Simulation summary

[r²SCAN+rVV10] amorphous Al2O3 with 7.2 OH per nm², reaction O-H* + SiH3(nBu) → O-SiH2(nBu)* + H2 (SiH3(nBu) = butylsilane), 1.11 nm² cell (remark: not checked against measurements; one patch of a glass that a learned potential made; the slab has a lower form): E(adsorbed products) − E(separated reactants) = -1.18 eV, E(separated products) − E(separated reactants) = -1.04 eV, desorption energy of the gaseous by-product = 0.13 eV
[one-shot HSE06 on r²SCAN+rVV10 orbitals and geometries] freestanding (101)-oriented Hf0.5Zr0.5O2 thin film 8 cation layers thick, cut from the ferroelectric orthorhombic Pca2_1 phase, c-axis polarization, Hf and Zr occupying alternate planes, 1×2 lateral cell, adsorbed F⁻ on the positive face and F on O sites on the negative face, each at a coverage of 3 per 74 Å² (remark: not checked against measurements; the k-mesh can miss a band edge): bulk-referenced electron affinity (positive polarization face) = 2.62 eV, electron affinity from the bulk CBM at the negative polar surface = 2.31 eV
[HSE06 on r²SCAN geometries] amorphous ternary oxide containing indium and gallium in a mole ratio of 1 to 5, H atom (neighbours Ga at 1.55 Å (which has 4 O); nearest O at 2.44 and 2.47 Å) at an O vacancy holding two H (charge +2; as one H on metal and a hydroxyl; the missing O was bonded to 3 Ga; nearest metals Ga at 2.0 Å, Ga at 2.2 Å, Ga at 2.6 Å, Ga at 3.2 Å and Ga at 3.4 Å) (remark: such values missed their lab check, which had only other elements; a learned potential made the glass): ²H C_Q = 0.082 MHz, quadrupole asymmetry parameter η = 0.11
[transition-state theory on HSE06-D3(BJ)//r²SCAN+rVV10] a-HfO2 (6.7 OH/nm²), dimethylbis(methylcyclopentadienyl)hafnium adsorbed on a full inhibitor layer of (dimethylamino)trimethylsilane (bound by SiMe3(NMe2) + H* → SiC3H9* + C2H7N; 2.5 per nm²), 1.19 nm² surface unit cell, gas-phase pressure of 10 Pa (remark: not checked against measurements; one patch of a glass that a learned potential made; with estimated vibrations): base-10 logarithm of the equilibrium fractional coverage of the intact adsorbate at 250 °C, without reactions = -6.8
[r²SCAN on HSE06 geometries] hexagonal lanthana (space group No. 164), O-site vacancy adjacent to an O-site vacancy (VO–VO), charge +1, spin 1/2, on the O site with 6 La at a mean 2.73 Å and the O site with 4 La at a mean 2.39 Å, about Cs symmetry, nucleus: O with 6 La at 2.55 to 2.80 Å, 6.18 Å from the atom with the most spin, mean of 2 alike (remark: in a test radical the isotropic part was over 25% off the all-electron value): ¹⁷O Fermi contact term = -5.29 MHz, anisotropic ¹⁷O hyperfine coupling constant b (A∥ = a + 2b) = -0.71 MHz
[r²SCAN] NiSi (nickel monosilicide) (space group No. 62), freestanding (010) thin film (t = 3 nm), 18 ML thick: DOS at E_F = 0.272 states/(eV atom)
[r²SCAN+rVV10] initially bare amorphous InGaZnO4 surface at an adsorbed HF coverage of 7.7 nm⁻², 1.16 nm² surface cell (remark: a rebuilt layer, which a real surface needn't reach; one patch of a glass that a learned potential made): q_O from Bader analysis before modification, averaged over surface O that will bond to 1 added H = -1.24 e, avg. Bader partial charge, surface O carrying 1 added H, after modification = -1.25 e, mean length of the intact back bonds to Ga, In, Zn before the modification (surface O bonded to 1 H of the added atoms) = 1.910 Å, mean length of the intact back bonds to Ga, In, Zn after the modification (surface O bonded to 1 H of the added atoms) = 2.000 Å
[rev-vdW-DF2//r²SCAN+rVV10] β-Si3N4(0001) surface with 6.0 NH2/nm² and 6.0 NH/nm², reaction N-Hf(NH2)2(NEtMe)* + NH3 → N-Hf(NH2)3* + HNEtMe (co-reactant's ligand exchange; following N-H* + Hf(NEtMe)4 → N-Hf(NEtMe)3* + HNEtMe and then N-Hf(NEtMe)3* + NH3 → N-Hf(NH2)(NEtMe)2* + HNEtMe and then N-Hf(NH2)(NEtMe)2* + NH3 → N-Hf(NH2)2(NEtMe)* + HNEtMe; the grafted Hf is bonded to one NH and one NH2 of the surface), 1.50 nm² surface cell (remark: r2SCAN+rVV10 missed its lab check on barriers): activation barrier from the adsorbed state = 0.80 eV, E_TS − E(separated reactants) = 0.27 eV, E_a,rev (from adsorbed products) = 0.35 eV, overall energy barrier including desorption (largest rise from any state to a later one) = 0.80 eV
[r²SCAN-D4/SMD//B3LYP-D4] the aqueous cleavage of the Si-N bond of Si(NH2)F2-NHSiH3 (a cluster model of silicon nitride) by water (helped by H3PO4), 3 further explicit waters, etchant at 1 mol/L, associative path (remark: this method missed its lab check): Gibbs energy ΔG at 25 °C of the third intermediate (an adduct) referenced to infinitely separated reactants = -56.4 kJ mol⁻¹, ΔG(separated reactants → adduct Int4) at 25 °C = -62.9 kJ mol⁻¹, ΔG(TS5, Si-O breaking) at 25 °C relative to separated reactants = -4.6 kJ mol⁻¹, free energy of intermediate 5 (adduct) at 25 °C with respect to the separated reactants = -38.6 kJ mol⁻¹, Gibbs energy of the sixth transition state relative to the separated reactants (Si-O forms, 25 °C) = -4.1 kJ/mol, free energy of the sixth intermediate, an adduct, with respect to the isolated reactants at 25 °C = -55.0 kJ mol⁻¹
[HSE06+rVV10 on r²SCAN+rVV10 geometries] single K atom on suspended single-layer 1H-MoSe2 with one V_Se in the top face, landing site when arriving from above, periodic 80-atom sheet: highest occupied eigenvalue aligned to the electrostatic vacuum potential on the atom's side = -4.84 eV, ε_LUMO relative to E_vac on the atom's side = -3.58 eV
[r²SCAN+rVV10] a shorted capacitor of polar (Pca21) Hf0.5Zr0.5O2 (111) between Ru(0001) electrodes, 10 cation planes thick, ordered alloy, hcp Ru strained to fit the film, abrupt single-domain model, polarization counted from cubic fluorite, planes counted from the interface that the polarization points away from (remark: not checked against measurements): mean Bader charge per cation in cation plane 1 = 2.57 e, mean Bader charge per cation in cation plane 2 = 2.67 e, mean Bader charge per cation in cation plane 3 = 2.67 e, mean Bader charge per cation in cation plane 4 = 2.67 e, mean Bader charge per cation in cation plane 5 = 2.67 e, mean Bader charge per cation in cation plane 6 = 2.67 e
[r²SCAN] amorphous multicomponent oxide with In, Ga and Zn cations in a mole ratio of 4:2:3, In atom (bonded to 5 O; to 6 O without the defect; 2.70 Å from the defect) at an O vacancy (charge 0; the missing O was bonded to 3 In and 1 Zn; nearest metals Zn at 1.8 Å, In at 2.1 Å, In at 2.6 Å, In at 2.7 Å and Ga at 3.1 Å) (remark: such values missed their lab check, which had only other elements; a learned potential made the glass): ¹¹⁵In NQCC (C_Q) = -176 MHz, quadrupole asymmetry parameter η = 0.84
[RPBE//rev-vdW-DF2] AlH(acac) adsorbed on Mo(110), acac: acetylacetonate (remark: the same calculation in rev-vdW-DF2 missed its lab check; some starts fell apart, so it may be short-lived): formation energy taking Al(s), CH4(g), H2O(g) and H2(g) as the reference states = 4.07 eV
[transition-state theory on r²SCAN+rVV10 (no better than guessing on published processes)] clean (111) surface of copper in comparison with amorphous HfO2 bearing 6.7 OH per square nanometer, initial uptake of HfCl4 after the inhibitor iodoethane (100 Pa; a layer with a one-molecule gap in each cell wherever it stays), 10 Pa precursor partial pressure (remark: this method missed its lab check on sticking probabilities; first steps on ideal surfaces, not a film's selectivity; one patch of a glass that a learned potential made; the limits are for a further step that takes 1 s or no time; this approach missed its lab check on selectivity; uptake on HfO2 may be too high): log10 uptake-rate ratio, Cu(111) over HfO2, at 350 °C (lower bound) = -7.2, maximum log10 ratio of uptake rates, Cu(111) over HfO2, at 350 °C (upper bound) = 0.0
[PBE0-D4//rev-vdW-DF2] solid Zr(C9H19O4Si2)2(OSiMe3)2 (C9H19O4Si2 has SMILES C[Si](C)(C)OC(=O)C=C([O-])O[Si](C)(C)C), molecular crystal, space group C2/c, Z = 2 in the primitive cell (remark: the same calculation in rev-vdW-DF2 missed its lab check on differences between like compounds; melting and decomposition are ignored; this method overstates metal-organics' vapor pressures, on average over tenfold; the volume may be wrong, to judge by measurements): log10 vapour pressure (Pa) at 25 °C = -3.6, log10 vapour pressure (Pa) at 75 °C = 0.2, log10 vapour pressure (Pa) at 125 °C = 3.0, log10 vapour pressure (Pa) at 175 °C = 5.2, sublimation temperature T_sub at a vapour pressure of 1 mmHg = 381 K
[r²SCAN+rVV10] monoclinic ZrO2 of space group P21/c doped with Ta at a 6.25% cation-site fraction and N at a 3.12% anion-site fraction, zero stress, one Zr30Ta2O62N2 special quasirandom structure (SQS): β angle = 99.2 deg, cell volume divided by the number of cation sites = 34.91 Å3
[r²SCAN-D4//ωB97X-D3(BJ)] gaseous WOCl4(OMe2), name: tetrachloro(dimethyl ether)oxotungsten (remark: not checked against measurements): first vertical ionization energy = 9.89 eV, adiabatic ionization energy = 9.63 eV, vertical first electron affinity = 2.77 eV, adiabatic electron affinity E_ea = 3.04 eV, VDE of the anion = 3.21 eV
[scalar-relativistic LDA] isolated neutral Ne–Cs atom pair, energies in the center-of-mass system, collision at zero impact parameter, lowest state found (remark: not checked against measurements): minimum interatomic separation R_min in a collision at 1 eV = 2.204 Å, minimum interatomic separation R_min in a collision at 3 eV = 1.934 Å, minimum interatomic separation R_min in a collision at 10 eV = 1.605 Å, minimum interatomic separation R_min in a collision at 30 eV = 1.284 Å, minimum interatomic separation R_min in a collision at 100 eV = 0.983 Å, minimum interatomic separation R_min in a collision at 300 eV = 0.751 Å
[r²SCAN + SOC] LiPt (space group No. 187) (remark: not checked against measurements): aa component of the squared intraband plasma frequency, (ħω_p,aa)² = 57.4 eV², c-axis Drude plasma energy squared = 9.83 eV²
[PBEsol] Ni at the Σ5 (310)[001] symmetric tilt grain boundary in fcc Rh, replacing Rh, 1.09 solute atoms per nm² (remark: the functionals differ on the solute's moment): μ(Ni solute) = 0.00 μ_B
[r²SCAN-D4//ωB97X-D3(BJ)] gas-phase ion-pair formation e⁻ + Rh(CO)(PMe3) → Rh(PMe3)⁻ + CO⁺ + e⁻ (remark: not checked against measurements): thermochemical threshold at 0 K = 15.41 eV
[TASK on r²SCAN geometries] 1.5×10²¹ cm⁻³ Bi-doped Si3Ge (P-4m2 host, Ge-site dopant fraction 12.5%), chemically ordered alloy, periodic neutral impurities, r2SCAN lattice of the undoped host, spin-orbit coupling neglected (remark: the same calculation in HSE06 missed its lab check): calculated doped-minus-undoped band gap difference using the host-like band edges = -0.412 eV
[rev-vdW-DF2//r²SCAN+rVV10] a-SiO2 (4.1 OH/nm²), reaction MoF6 → MoF5* + F* at a full inhibitor layer of trimethoxy(propyl)silane (bound by Si(nPr)(OMe)3 + H* → SiC5H13O2* + CH4O; 2.8 per nm²), less one molecule per cell,, 1.45 nm² supercell (remark: not checked against measurements; an unconfirmed saddle; one patch of a glass that a learned potential made; the slab has a lower form): energy of the transition state with respect to the separated reactants = 0.39 eV, E_a from the adsorbed state = 0.83 eV
[r²SCAN] amorphous In2O3 (a-In2O3), In atom (bonded to 6 O; 3.97 Å from the defect) at an O vacancy holding two H (charge 0; as two H on metals; the missing O was bonded to 4 In; nearest metals In at 2.0 Å, In at 2.2 Å, In at 2.3 Å, In at 2.6 Å and In at 3.7 Å) (remark: not checked against measurements; a learned potential made the glass; with the core hole its sign may differ): initial-state In 1s core-level binding energy shift relative to the In average in the defect-free film = -0.24 eV, In 1s BE shift (initial state only, same atom, defective minus pristine) = 0.04 eV